compound	system	functional	remark	E_B(Ti 2p3/2) − E_B(substrate Ti 2p3/2) [eV]
clean TiN(100) slab	surface Ti atom (bonded to 5 N and H; 0.1 Å below the adsorbate-free surface's top heavy atom) beside the adsorbed product of the step Si2H6 → SiH3* + SiH3*, adsorbate coverage of 0.86 per nm²	RPBE ΔSCF on r2SCAN+rVV10 geometries	its lab check passed, but had no case like this; the product may have lower forms	-0.05
TiO2(110) (rutile, clean surface)	surface Ti atom (bonded to H and 5 O; 1.0 Å below the adsorbate-free surface's top heavy atom) beside the adsorbed product of the step H2 → H* + H* (H2 dissociates at a bond to H), adsorbate coverage of 0.87 per nm²	HSE06 ΔSCF on r2SCAN+rVV10 geometries	the product may have lower forms; less sure, as electrons probably drifted into a level that the hole pulls down; less sure for a transition metal in a compound	-0.45